## a-InGaZnO4 (low density, 5.24 g/cc), O atom (bonded to 2 In and 2 Zn; 3.44 Å from the defect) at interstitial H (charge +1; as a hydroxyl; nearest metals Ga at 2.4 Å, Ga at 2.5 Å, Ga at 2.5 Å, Ga at 2.6 Å and Zn at 2.8 Å)
DFT (r2SCAN) results
remark: not checked against measurements; a learned potential made the glass; without the cell's charged background, about 0.2 eV higher per unit of positive charge; with the core hole its sign may differ
O 1s binding energy shift in the initial-state approximation, relative to the O mean in the pristine film: 0.26 eV
initial-state ΔBE(O 1s) vs. the same atom without the defect: 0.13 eV

## (101) face of alpha-cristobalite SiO2 carrying 4.9 hydroxyls per square nanometre as single silanols, C atom (in C4H9Cl2HfO; bonded to 3 H and C; one of 3 alike) of the adsorbed product of the step O-HfCl3* + tBuOH → O-HfCl2(OtBu)* + HCl (earlier: HfCl4 binds at O-H and loses Cl as HCl), coverage 0.61 per nm²
r2SCAN ΔSCF on r2SCAN+rVV10 geometries results
remark: its lab check passed, but had no case like this; the product may have lower forms
carbon 1s ionisation energy referred to the adsorbate-free surface's vacuum level after calibration against a single measured line: 290.10 eV

## β-N4Si3, V_N-Mg_Si pair, charge 0, spin 1/2, on the N site with 3 Si at a mean 1.73 Å, about Cs symmetry, nucleus: Mg with 3 N at 1.93 to 1.94 Å, part of the defect, 3.2 Å from the atom with the most spin
r2SCAN on HSE06 geometries results
remark: this charge is never the stable one
C_Q(²⁵Mg): 22.8 MHz
spin density integrated over the atom's Voronoi cell: 0.113 electrons

## ZrO2 in the polar orthorhombic Pca2_1 phase, (011) film at +2% biaxial strain
r2SCAN+rVV10 results
average Born effective charge of Zr: 5.37 e
average Born effective charge of O: -2.68 e

## Ru(0001) (clean surface), tetrakis(dimethylamido)hafnium adsorbed on a full inhibitor layer of thiophene (bound by thiophene → C4H4S*; 2.5 per nm²), 1.57 nm² cell, gas at 10 Pa
transition-state theory on rev-vdW-DF2//r2SCAN+rVV10 results
remark: not checked against measurements; with estimated vibrations
log10 of the fractional coverage of physisorbed or chemisorbed intact molecules in equilibrium with the gas at 250 °C, not counting reactions: -10.9

## surface reaction BHCl2_ads → BHCl_ads + Cl_ads on single-crystal Mo(111)
optB88-vdW//rev-vdW-DF2 results
remark: the same calculation in rev-vdW-DF2 missed its lab check; a reactant or product has no intact minimum; further bonds break past the saddle
transition-state energy relative to the adsorbed reactant: 0.09 eV
E_TS − E(gas-phase reactant): -2.41 eV

## OH-covered m-HfO2(-111) (terminal hydroxyls: 2.3 nm⁻², bridging hydroxyls: 2.3 nm⁻²), reaction O-H* + MoO2Cl2 → O-MoO2Cl* + HCl, 1.31 nm² cell, gas at 10 Pa
transition-state theory on rev-vdW-DF2//r2SCAN+rVV10 results
remark: this method missed its lab check on sticking probabilities; a lower path may exist; with estimated vibrations
log10 of the net rate per site in s⁻¹ at 150 °C, ignoring competing reactions: 4.3
log10 of the net rate per site in s⁻¹ at 250 °C, ignoring competing reactions: 4.2
log10 of the net rate per site in s⁻¹ at 350 °C, ignoring competing reactions: 4.2
log10 of the net rate per site in s⁻¹ at 450 °C, ignoring competing reactions: 4.1

## the gas-phase reaction In(iPr)3 → InH(iPr)2 + propene
ωB97M(2)//PBE0-D3(BJ) results
remark: not checked against measurements
one-step enthalpy of the transition state relative to the reactants at 298 K: 139.2 kJ mol⁻¹